First-principles data

According to r2SCAN+rVV10, TiV2 (space group I4/mmm) has a bulk modulus of 118 GPa.

At the r²SCAN level, AuSn8W7O32 (space group P1) (remark: the magnetic order is undecided) shows a largest atomic moment of 0.10 μB and a magnetisation of 0.02 T.

According to r²SCAN, a (100)-oriented PdFeSb₆ surface (space group Pn3̄) (ISPIN = 1) has a surface energy of 0.82 J/m2.

According to r²SCAN, a (110)-oriented Hf₅BN₄ surface (space group I4/m) has a surface energy of 2.14 J/m2.

According to r²SCAN, Sr17ScCu18P18 (space group P-3m1) has a shear modulus of 50 GPa and a Young's modulus of 123 GPa.

At the GGA-PBEsol level, a (120)-oriented MoTi₄Te₄ surface (space group I4/m) shows a work function of 3.64 eV.

At the the RPA on the volume (on r2SCAN's orbitals) level, Nb₃Se₂ (space group I4/mmm) shows a volume by the RPA of 19.30 Å³ per atom.

At the r2SCAN+rVV10 level, the (010) surface of SbSe2 (space group C2/m) shows a surface energy of 0.35 J/m2.